Calculated properties

[HSE06 on r²SCAN+rVV10 geometries] 6-layer stack of MoS2 in AbA BcB AbA BcB CaC BcB stacking, stacking written from the bottom layer up, anion sites capitalized (remark: not checked against measurements): fraction of the CBM probability density in layer 5 from the bottom = 0.00 %, fraction of the CBM probability density in layer 6 from the bottom = 0.00 %